Computed values

When an O atom (neighbours Zn at 1.93 Å (which has 4 O), In at 2.05 Å (4 O), In at 2.21 Å (5 O), In at 2.59 Å (5 O); 3.42 Å from the defect) at an O vacancy holding one H (charge +1; as H on metal; the missing O was bonded to 2 In and 1 Ga; nearest metals In at 2.1 Å, In at 2.2 Å, Ga at 2.9 Å, Zn at 3.8 Å and Zn at 4.1 Å) in amorphous InGaZnO4 of low density (5.53 g/cm³) is calculated with LAK ΔSCF on r²SCAN geometries (remark: not checked against measurements; a learned potential made the glass; without the cell's charged background, about 0.2 eV higher per unit of positive charge), the O 1s chemical shift in binding energy, referenced to the average of all O sites in the defect-free film is -0.36 eV.

When a surface Zr atom (bonded to 6 O, and to N of the adsorbate; 1.5 Å below the adsorbate-free surface's top heavy atom; one of 2 alike) beside the adsorbed product of the step O-Zr(C5H5)(NMe2)2* + O3 → O-Zr(NMe2)2(C5H5O3)* (earlier: ZrCp(NMe2)3 binds at O-H and loses NMe2 as HNMe2) on hydroxylated m-ZrO2(-111) at a bridging OH coverage of 4.5 nm⁻² (surface coverage 0.75 nm⁻²) is calculated with r²SCAN+rVV10 (remark: the product may have lower forms), the smallest bond length d(Zr–O) is 2.08 angstrom, the maximum Zr–O bond length is 2.31 angstrom and the Zr(surface)-N(adsorbate) bond distance is 2.42 angstrom.

When HCOOH* → COOH* + H* on Rh(111) precovered with 3.0 CH2CHCH2/nm² (slab area 1.01 × 10⁻¹⁴ cm² per cell) is calculated with harmonic transition-state theory on r²SCAN+rVV10//rev-vdW-DF2 (remark: the same calculation in rev-vdW-DF2 missed its lab check on clean surfaces' barriers; any barrier to entering the layer is left out; the slab's lower magnetic state isn't used), the log10 of the reactive sticking probability at 300 °C, assuming no blocking by the layer is 0.0.

We ran PBE0-D3(BJ)//ωB97X-D3(BJ) on In(O)H → InO + H (gas phase) (remark: not checked against measurements) and found that its bond dissociation energy (BDE) at 0 K is 2.32 eV.

We ran DFT (r2SCAN) on a defect pair of C substituting for N and an interstitial H atom in wurtzite AlN (P6_3mc) (charge state 0) and found that its Al Bader charge averaged over 3 atoms located 1.9 Å from the center of the defect is 2.38 e, its net Bader charge of one aluminum atom located 2.5 Å from the centre of the defect is 2.39 e, its N Bader charge averaged over 2 atoms located 2.6 Å from the center of the defect is -2.39 e, its N Bader charge averaged over 2 atoms located 2.8 Å from the center of the defect is -2.40 e, its Al Bader charge averaged over 3 atoms located 3.1 Å from the center of the defect is 2.40 e and its net Bader charge of one nitrogen atom located 3.2 Å from the centre of the defect is -2.40 e.

We ran ωB97M-V//r²SCAN+rVV10 on the reaction GaCH3(g) → GaCH3* (adsorption of a growth species) on bare InP(001)(2×4) mixed-dimer surface (slab model with a 2.77 nm² lateral cell) (remark: not checked against measurements; a bond of the slab itself opens) and found that its adsorption energy E(surface + adsorbate) − E(surface) − E(free adsorbate) is -1.72 eV.

We ran HSE06 (partly with r²SCAN force constants) + T-matrix and Boltzmann transport on Gd on C's site in 3C-SiC (F-43m) (charge +3, Gd relaxed off the site, no free-carrier scattering, 1e20 defects/cm³) (remark: the same calculation in r2SCAN missed its lab check on dopants that give free carriers; the defect's scattering is probably a little low; may not be converged in the phonon mesh; from a small supercell, whose images affect the defect strongly) and found that its lattice thermal conductivity at room temperature with a boundary scattering length of 20 nm is 25.5 W/m-K, its lattice thermal conductivity at room temperature with a boundary scattering length of 100 nm is 46.8 W/m-K and its lattice thermal conductivity at room temperature with a boundary scattering length of 1000 nm is 62.5 W/m-K.

When the gas-phase dissociation PEt3 → PEt2 + C2H5 is calculated with PBE0-D3(BJ)//ωB97X-D3(BJ) (remark: not checked against measurements), the bond dissociation energy (BDE) at 0 K is 2.88 eV.

We ran ωB97M(2) with measured sublimation enthalpies on the reaction Mo(PhEt)2(g) + 16 H2O(g) → Mo(s) + 16 CO(g) + 26 H2(g) (PhEt: ethylbenzene) (remark: the same calculation in ωB97M-V missed its lab check) and found that its 298 K reaction enthalpy is 20.18 eV.

We ran r²SCAN+rVV10 on wurtzite Al0.67Sc0.33N(0001) sandwiched between short-circuited Ti(0001) electrodes (t = 8 cation layers, cation-ordered alloy (minority species in zigzag chains), Ti (hcp) strained to lattice-match the film, monodomain state) (remark: this method missed its lab check; an electrode reconstructed; an interface reacted; includes any change in the interface's bonding) and found that its change in electron Schottky barrier height on polarization reversal (P away from minus toward the electrode) is -0.28 eV, its thick-film-scaled change in the interfacial barrier E_C − E_F on ferroelectric switching (P away from minus toward the electrode) is -0.27 eV and its effective interfacial screening length is -0.011 angstrom.

When CH2ClI → CH2I + Cl (gas phase) is calculated with PBE0-D3(BJ)//ωB97X-D3(BJ) (remark: not checked against measurements), the bond dissociation energy (BDE) at 0 K is 3.33 eV.

We ran harmonic transition-state theory on optB88-vdW//rev-vdW-DF2 on the reaction Ru(C2H5)Cp(CO)2* → Ru(C2H5)Cp(CO)* + CO* on Ru(0001) precovered with 10.1 H per nm² (1.59 nm² cell) (remark: the same calculation in rev-vdW-DF2 missed its lab check on clean surfaces' barriers; the search may have missed a lower arrangement of the layer; may be too fast, as any rise to the separated fragments isn't counted) and found that its decadic logarithm of the forward rate coefficient in s⁻¹ at 200 °C is 10.9, its decadic logarithm of the forward rate coefficient in s⁻¹ at 300 °C is 11.2, its decadic logarithm of the forward rate coefficient in s⁻¹ at 400 °C is 11.4 and its log10 of the reactive sticking probability at 300 °C, assuming no blocking by the layer is 0.0.

When a free-standing (111) film of 5 cation layers cut from polar orthorhombic (Pca21) HfO2 (polar axis c, bare) is calculated with r²SCAN+rVV10 (remark: not checked against measurements), the average bond length of 2-fold coordinated O at the negative polar surface is 1.98 angstrom, the average partial charge (Bader) of O with cation coordination number 2 at the negative polar surface is -1.25 e, the average bond length of 3-fold coordinated O at the negative polar surface is 2.13 angstrom, the average partial charge (Bader) of O with cation coordination number 3 at the negative polar surface is -1.33 e, the average bond length of 4-fold coordinated O at the negative polar surface is 2.19 angstrom and the average partial charge (Bader) of O with cation coordination number 4 at the negative polar surface is -1.33 e.

When the reaction O-[C3H9Si]* + Hf(NMe2)4 → O-Hf(NMe2)3* + [C3H9Si]NMe2 (Hf(NMe2)4 = tetrakis(dimethylamido)hafnium) at a full inhibitor layer of (dimethylamino)trimethylsilane (bound by SiMe3(NMe2) + H* → SiC3H9* + C2H7N; 2.7 per nm²), less one molecule per cell, on amorphous Al2O3 film surface with an areal OH density of 7.2/nm² (1.11 nm² supercell, gas pressure 10 Pa) is calculated with transition-state theory on rev-vdW-DF2//r²SCAN+rVV10 (remark: not checked against measurements; one patch of a glass that a learned potential made; the slab has a lower form; with estimated vibrations), the common logarithm of the net per-site reaction rate in s⁻¹ at 150 °C, competition from other reactions ignored is -12.7, the common logarithm of the net per-site reaction rate in s⁻¹ at 250 °C, competition from other reactions ignored is -11.5 and the common logarithm of the net per-site reaction rate in s⁻¹ at 350 °C, competition from other reactions ignored is -10.7.

We ran r²SCAN+rVV10 on MoO2Cl2 adsorbed on clean Ir(111) surface (1.02 nm² of surface per supercell) (remark: the adsorbed molecule has a nearly broken bond) and found that its molecular adsorption energy (negative if bound) is -2.33 eV.

We ran r²SCAN+rVV10//rev-vdW-DF2 on Si2 adsorbed on the Ni/Si termination of NiSi(111) (remark: the same calculation in rev-vdW-DF2 missed its lab check; an adsorbate's atoms are at most weakly bonded to each other) and found that its E_form using SiH4 gas and H2 gas as references is -0.84 eV.

We ran hybrid DFT (HSE06) on Hf0.5Zr0.5O2:Ce (6.25 cat%) in the monoclinic P21/c phase (fully relaxed Hf15Zr15Ce2O64 supercell, one special quasi-random structure) and found that its one third of the trace of the static dielectric tensor at fixed strain is 18.9, its smallest principal static relative permittivity, strain-clamped is 16.1, its intermediate principal low-frequency dielectric constant at constant strain, ionic plus electronic is 19.4 and its highest principal component of the static clamped-strain permittivity is 21.2.

We ran RPBE//rev-vdW-DF2 on W(CH3C(CH2)(CH3)N)((CH3)3CN)(N(CH3)2)2 adsorbed on Si-terminated tetragonal WSi2(112) (remark: the same calculation in rev-vdW-DF2 missed its lab check) and found that its ΔE_form (ref. W(s), CH4(g), NH3(g), H2(g)) is 12.91 eV.

We ran ωB97X-D3(BJ) on gaseous GaF3(NHMe2) (name: (dimethylamine)trifluorogallium) and found that its distance from the gallium centre to a ligand fluorine atom is 1.766 angstrom, its r(Ga-N) is 2.027 angstrom, its narrowest F–Ga–F angle is 116 deg, its largest ∠F–Ga–F is 117 deg, its smallest angle subtended at gallium by its fluorine and nitrogen neighbours is 101 deg and its maximum F-Ga-N angle is 102 deg.

We ran ωB97M-V//ωB97X-D3(BJ) on the gas-phase dissociation MoPhCl5⁻ → MoCl5 + Ph⁻ (remark: not checked against measurements; far from the other functionals) and found that its E_diss at 0 K is 4.12 eV.

When a loss peak (mostly the symmetric Ge-H stretch of GeH3 bonded to Ge) in the infrared difference spectrum (after less before, reacting groups only, field normal to the surface, 20 cm-1 line width) of the step GeH3* → GeH* + H2(g) (at two bonded surface atoms (Ge-GeH3 and Ge-H)) on otherwise H-covered Ge(110) (1.4 nm² cell) is calculated with r²SCAN+rVV10 (remark: not checked against measurements; this method's intensities are noisy on Si and Ge, and weak ones by twofold or more; the product may have lower forms), the IR int. loss (normalized per cell, height-matched single line) is 47 km/mol.

We ran RPBE//rev-vdW-DF2 on CCHCHCCHC adsorbed on Co(0001) (remark: the same calculation in rev-vdW-DF2 missed its lab check) and found that its E_form using CH4 gas and H2 gas as references is 9.38 eV.

We ran optB88-vdW//r²SCAN+rVV10 on tricarbonyl(trimethylenemethane)ruthenium adsorbed on a full inhibitor layer of aniline (bound by aniline + OH* → C6H6N* + H2O; 3.9 per nm²) on amorphous Ta2O5 film surface with an areal OH density of 4.7/nm² (1.27 nm² of surface per supercell) (remark: not checked against measurements; one patch of a glass that a learned potential made; the slab has a lower form) and found that its molecular adsorption energy (negative if bound) is -0.74 eV.

We ran ωB97M(2)//PBE0-D3(BJ) on the gas-phase reaction WOF2 → WOF + F and found that its molar reaction enthalpy at 298 K is 588.1 kJ/mol.